[r²SCAN] Au4In7Y3 (C2/m): dNN(Au–In) = 2.67 angstrom, dNN(Y–Au) = 3.19 angstrom
[r²SCAN] Au2Mg3 (I4/mmm): dNN(Mg–Au) = 2.77 angstrom
[r²SCAN] Au3La4Pt2 (P-3m1): Au–Au nearest-neighbor distance = 2.86 angstrom, dNN(La–Pt) = 2.97 angstrom, dNN(La–Au) = 3.11 angstrom
[r²SCAN] Cu2Pd5Ti (I4/mmm): dNN(Pd–Cu) = 2.61 angstrom, Pd–Pd nearest-neighbor distance = 2.72 angstrom, dNN(Ti–Pd) = 2.72 angstrom
[r²SCAN] IrLaSi2 (Cmcm): dNN(Ir–Si) = 2.37 angstrom, dNN(La–Si) = 3.22 angstrom
[r2SCAN+rVV10] C3H7NO7Zn (P2_12_12_1): dNN(H–O) = 1.00 angstrom, dNN(N–H) = 1.04 angstrom, dNN(H–C) = 1.10 angstrom, dNN(C–O) = 1.25 angstrom, dNN(Zn–O) = 2.05 angstrom
[r²SCAN] Cu4FePd5 (P4/mmm): dNN(Pd–Cu) = 2.57 angstrom, dNN(Fe–Pd) = 2.59 angstrom
[r²SCAN] B2MoV (Amm2): B–B nearest-neighbor distance = 1.82 angstrom, dNN(V–B) = 2.26 angstrom, dNN(Mo–B) = 2.29 angstrom
[r²SCAN] Co6Hf5Zr (Immm): dNN(Hf–Co) = 2.73 angstrom, dNN(Zr–Co) = 2.76 angstrom
[r²SCAN] Fe2Ga2IrRhTi2 (P-4m2): dNN(Fe–Ga) = 2.57 angstrom, dNN(Rh–Ga) = 2.57 angstrom, dNN(Ti–Fe) = 2.57 angstrom, dNN(Ti–Ir) = 2.58 angstrom
[r2SCAN+rVV10] C24H38N4NiO4P2S4 (P-1): dNN(H–C) = 1.08 angstrom, dNN(N–C) = 1.29 angstrom, C–C nearest-neighbor distance = 1.38 angstrom, dNN(C–O) = 1.47 angstrom, dNN(P–O) = 1.58 angstrom, dNN(P–S) = 1.99 angstrom
[r²SCAN] MnNb2Te4 (C2/m): dNN(Mn–Te) = 2.76 angstrom, dNN(Nb–Te) = 2.77 angstrom
[r2SCAN+rVV10] LaGaSe2 (P21/m): dNN(Ga–Se) = 2.52 angstrom, dNN(La–Se) = 3.06 angstrom
[r²SCAN] Mo2NPtW (P4/mmm): dNN(Mo–N) = 2.04 angstrom, dNN(W–N) = 2.04 angstrom, dNN(Mo–Pt) = 2.89 angstrom
[r²SCAN] AgLa2Pd9 (P4/mmm): dNN(Pd–Ag) = 2.80 angstrom, Pd–Pd nearest-neighbor distance = 2.80 angstrom, dNN(La–Pd) = 2.92 angstrom
[r²SCAN] AgAu2 (Cmcm): Au–Au nearest-neighbor distance = 2.89 angstrom, dNN(Ag–Au) = 2.90 angstrom
[r2SCAN+U] F5Mn6O7 (P1): dNN(Mn–O) = 1.80 angstrom, dNN(Mn–F) = 1.85 angstrom
[r²SCAN] CoNi5Zn4 (P4/mmm): dNN(Co–Ni) = 2.44 angstrom, dNN(Ni–Zn) = 2.49 angstrom
[r²SCAN] CdK2N12 (C2/m): N–N nearest-neighbor distance = 1.15 angstrom, dNN(Cd–N) = 2.33 angstrom, dNN(K–N) = 2.80 angstrom
[r²SCAN] CuInS3Sr (P2_1/m): dNN(Cu–S) = 2.34 angstrom, dNN(In–S) = 2.59 angstrom, dNN(Sr–S) = 3.05 angstrom
[r²SCAN] MoNi3Ti4 (Pmmm): dNN(Ti–Ni) = 2.55 angstrom, dNN(Ti–Mo) = 2.63 angstrom
[r²SCAN] tau-boride B6Co21Nb2: dNN(Co–B) = 2.07 angstrom, Co–Co nearest-neighbor distance = 2.33 angstrom, dNN(Nb–Co) = 2.42 angstrom
[r²SCAN] BiLa7 (Fm-3m): dNN(La–Bi) = 3.64 angstrom, La–La nearest-neighbor distance = 3.64 angstrom
[r2SCAN+rVV10] C14H26Cu2N4O10 (P-1): dNN(H–O) = 0.98 angstrom, dNN(N–H) = 1.02 angstrom, dNN(H–C) = 1.08 angstrom, dNN(C–O) = 1.24 angstrom, C–C nearest-neighbor distance = 1.39 angstrom, dNN(Cu–O) = 1.99 angstrom
[r²SCAN] AuBaCa3 (Pm-3m): dNN(Ca–Au) = 2.95 angstrom, dNN(Ba–Ca) = 4.17 angstrom
[r²SCAN] Ge2S3SbSc6 (C2/m): dNN(Sc–S) = 2.63 angstrom, dNN(Sc–Ge) = 2.69 angstrom, dNN(Sc–Sb) = 2.82 angstrom
[r²SCAN] C3Cr4Ge3Y2 (C2/c): dNN(Cr–C) = 2.01 angstrom, dNN(Y–C) = 2.39 angstrom, Ge–Ge nearest-neighbor distance = 2.71 angstrom
[r²SCAN] Cu2Ga3NiSc2Zr (Amm2): dNN(Ni–Ga) = 2.48 angstrom, dNN(Cu–Ga) = 2.58 angstrom, dNN(Sc–Cu) = 2.73 angstrom, dNN(Zr–Cu) = 2.74 angstrom
[r²SCAN] NiZrSe2 (P2/m): dNN(Ni–Se) = 2.29 angstrom, dNN(Zr–Se) = 2.66 angstrom
[r²SCAN] Ag3Bi (Pmmn): Ag–Ag nearest-neighbor distance = 2.90 angstrom, dNN(Ag–Bi) = 3.06 angstrom
[r²SCAN] In2Pd3Sb (Cmcm): dNN(Pd–Sb) = 2.67 angstrom, dNN(Pd–In) = 2.75 angstrom
[r²SCAN] Zr6FeCo (Amm2): dNN(Zr–Co) = 2.60 angstrom, dNN(Zr–Fe) = 2.61 angstrom